When LiGaS2 (Pna21) is measured, the band gap is 4.15 eV. We ran G0W0 with spin-orbit coupling on LiGaS2 (I-42d) and found that its computed band gap is 4.87 eV.
We ran hybrid DFT (HSE06) on CdBe2S3 (Cmc21) and found that its computed lowest direct bandgap is 4.23 eV and its crystal density is 3.64 g/cm³.
We ran DFT (r2SCAN) on a (011) slab of ordered Li4Mg1.5Zn1.5S5 (Pmm2) and found that its γ_surf is 0.63 J/m2.
We ran r2SCAN+U on Ni2Sc2O7 (Fd-3m) and found that its crystal density is 5.02 g/cm³ and its signed distance to the hull of all other phases (positive above) is 43 meV atom⁻¹.
As measured, NiSi (Pnma) has a work function of 4.82 eV. We ran DFT (r2SCAN) on a (001) slab of B31 NiSi (spin-paired calculation) and found that its WF is 4.51 eV.
We ran DFT (r2SCAN) on TiRuCl7 (Pnn2) (remark: the magnetic order is undecided) and found that its largest atomic magnetic moment is 0.95 Bohr magnetons, its net magnetization is 0.05 T and its lowest energy among non-FM spin configurations, referenced to FM is 0.0 meV per magnetic atom.
When ScRhGe (Pnma) (temperature: 1600) is calculated with PET-MAD, by classical dynamics at 300 K, the linear thermal expansivity at room temperature by molecular dynamics using a universal machine-learned force field is 10.9 ppm/K.
When Li4Sc3Zr7Ir8Cu3Sn6Sb4 (Cm) is calculated with DFT (r2SCAN), the net spin moment is 0.00 μB per atom.